## tetragonal Hf2Pt2InSb(001) slab (space group #122), outermost layer 2 Pt, subsurface Hf2InSb
r2SCAN meta-GGA results
work function φ: 4.30 eV

## tetragonal ordered Ta0.25Nb0.75Ru(100) slab (space group #123), outermost layer TaNb3, subsurface 4 Ru
r2SCAN meta-GGA results
work function φ: 3.91 eV

## Ta3SiC2 (space group P63/mmc), (0001) surface, ending in Ta over C
r2SCAN meta-GGA results
work function φ: 4.83 eV

## hexagonal GdPtP(10-10) slab (space group #187), outermost layer Pt, subsurface Gd
r2SCAN meta-GGA results
work function φ: 4.38 eV

## trigonal Mo2C (dimolybdenum carbide) (space group #162), (0001) face, outermost layer C, subsurface 3 Mo
r2SCAN meta-GGA results
work function φ: 5.52 eV
expt.: Mo2C (phase not stated): work function 4.74 eV

## Fe2B7 (space group Pbam), (110) surface, ending in Fe2B2 over Fe2B2 and B
r2SCAN meta-GGA results
work function φ: 4.71 eV

## cubic GdIn3(110) slab (space group #221), outermost layer a half-occupied layer of In, subsurface GdIn
r2SCAN meta-GGA results
work function φ: 3.94 eV

## CeYbSe3 (space group Cmcm), (001) surface, ending in Se over Yb
r2SCAN+rVV10 results
work function φ: 5.12 eV

## C15 HfCr2(110) slab, outermost layer Cr, subsurface HfCr
r2SCAN meta-GGA results
work function φ: 3.75 eV

## orthorhombic NbNiTe5(021) slab (space group #63), outermost layer Te (out of NbTe), subsurface Te
r2SCAN+rVV10 results
work function φ: 4.61 eV

## rhombohedral CeB2C(10-11) slab (space group #166), outermost layer Ce, subsurface 2 B
r2SCAN meta-GGA results
work function φ: 2.32 eV

## orthorhombic CaAuIn(100) slab (space group #62), outermost layer Ca, subsurface Ca
r2SCAN meta-GGA results
work function φ: 2.53 eV

## cubic Ca2Pt6B(110) slab (space group #225), outermost layer 2 Pt, subsurface Ca2Pt2B
r2SCAN meta-GGA results
work function φ: 4.31 eV

## hexagonal Nb3AlC2(10-11) slab (space group #194), outermost layer Nb, subsurface C, Al (out of AlC), Nb, Nb, Nb, C (out of AlC) and C
r2SCAN meta-GGA results
work function φ: 3.48 eV

## tetragonal Hf3Si(001) slab (space group #139), outermost layer HfSi, subsurface 2 Hf
r2SCAN meta-GGA results
work function φ: 3.58 eV

## B1 lutetium monoselenide(100) slab, outermost layer LuSe, subsurface LuSe
r2SCAN meta-GGA results
work function φ: 2.92 eV

## Zr6NiAl2 (space group P-62m), (0001) surface, ending in Zr3Ni over Zr3Al2
r2SCAN meta-GGA results
work function φ: 3.31 eV

## orthorhombic EuNi2P4(010) slab (space group #70), outermost layer 2 P, subsurface EuNi2
r2SCAN meta-GGA results
work function φ: 3.92 eV

## monoclinic Ag3CrF7(110) slab (space group #8), outermost layer AgF, subsurface F, Ag and F
r2SCAN meta-GGA results
work function φ: 7.28 eV

## cubic Zr3Zn3N(110) slab (space group #227), outermost layer a half-occupied layer of Zn, subsurface Zr2Zn3N
r2SCAN meta-GGA results
work function φ: 3.67 eV

## cubic ZnMn2Te4(100) slab (space group #227), outermost layer a half-occupied layer of Zn, subsurface 2 Te
r2SCAN+rVV10 results
work function φ: 5.19 eV

## cubic BaAl2(111) slab (space group #227), outermost layer a half-occupied layer of Al, subsurface Ba
r2SCAN meta-GGA results
work function φ: 1.57 eV

## monoclinic Ti11Se4(20-1) slab (space group #12), outermost layer TiSe, subsurface TiSe and Ti
r2SCAN meta-GGA results
work function φ: 3.90 eV

## hexagonal HoV6Sn6(0001) slab (space group #191), outermost layer a half-occupied layer of Sn, subsurface Sn
r2SCAN meta-GGA results
work function φ: 4.97 eV